Computed values

With r2SCAN, we obtain for Hf2CSb [P63/mmc] a near-Fermi-level density of states (DOS, window half-width ≈ 0.2 eV) of 0.433 states/eV per atom. With r2SCAN-L, we obtain for Zn$_4$Cu$_2$Ga [I4/mmm] a near-Fermi-level density of states (DOS, window half-width ≈ 0.2 eV) of 0.265 states/eV per atom. With WC, we obtain for CaMgPt$_2$Al [I$\bar{4}$m2] a near-Fermi-level density of states (DOS, window half-width ≈ 0.2 eV) of 0.398 states/eV per atom. Calculations on Ti$_2$GaN [R3m] with HSE06 yield a near-Fermi-level density of states (DOS, window half-width ≈ 0.2 eV) of 0.333 states/eV per atom and an avg. Fermi velocity v$_F$ of 4.635 10⁵ m/s. Calculations on TaRhAu2 [P4/mmm] with MS-PBEl yield a near-Fermi-level density of states (DOS, window half-width ≈ 0.2 eV) of 1.105 states/eV per atom and an avg. Fermi velocity v$_F$ of 2.741 10⁵ m/s. With PBEsol+SOC, we obtain for YZr2B6 [P6/mmm] a near-Fermi-level density of states (DOS, window half-width ≈ 0.2 eV) of 0.175 states/eV per atom. With PBEsol, we obtain for Pd4Cu [I4/mmm] (remark: doubtful) a near-Fermi-level density of states (DOS, window half-width ≈ 0.2 eV) of 1.722 states/eV per atom. Calculations on HfSnS$_2$Te$_2$ [P3m1] (+3% uniaxial strain along [11-20]) with HISS yield a near-Fermi-level density of states (DOS, window half-width ≈ 0.2 eV) of 0.081 states/eV per atom. With HSE06, we obtain for CsPtH$_2$ [Cmcm] (remark: doubtful: the k-mesh, or the interpolation on it, may be too coarse) a near-Fermi-level density of states (DOS, window half-width ≈ 0.2 eV) of 0.175 states/eV per atom. Calculations on Ga$_4$AlPSb$_4$ [R3m] with WC yield a near-Fermi-level density of states (DOS, window half-width ≈ 0.2 eV) of 0.039 states/eV per atom. Calculations on AlLa [Pm$\bar{3}$m] with LDA yield a near-Fermi-level density of states (DOS, window half-width ≈ 0.2 eV) of 0.508 states/eV per atom and an avg. Fermi velocity v$_F$ of 3.859 10⁵ m/s. With PBEsol, we obtain for zinc-blende cupric oxide (+2.4% uniaxial strain along [110]) a near-Fermi-level density of states (DOS, window half-width ≈ 0.2 eV) of 1.166 states/eV per atom, an avg. Fermi velocity v$_F$ of 2.791 10⁵ m/s, a strain energy per atom of 0.979 meV/atom and a uniaxial stress (+ tensile, − compressive) of 1.290 GPa.